Calculated properties

hydroxylated (101) face of α-cristobalite (SiO2) bearing 4.9 Q³ silanols per nm², etch step (*O)SiF3 + HBr(g) → *OH + SiBrF3(g) (HBr breaking the last Si-O back bond; once the site has reacted with 2 HF), 1.63 nm² cell by HSE06-D3(BJ)//r2SCAN+rVV10 with a ωB97M-V cluster correction (remark: r2SCAN+rVV10 missed its lab check on barriers; a higher saddle may lie on the way; the saddle covers only a later part of the step) => activation energy Ea with respect to the adsorbed reactant state 1.28 eV
H-saturated Si(100)-(2×1) dimer surface, one H per dimer atom, reaction Si-H* + Ir(acac)3 → Si-Ir(acac)2* + Hacac (ligand exchange on a hydrogen-ended surface), 1.18 nm² cell by RPBE//r2SCAN+rVV10 (remark: not checked against measurements; crowded by its periodic images) => E_act, greatest rise from an energy minimum to a first-order saddle point 2.53 eV, reverse barrier (largest rise from a minimum to a saddle) 1.00 eV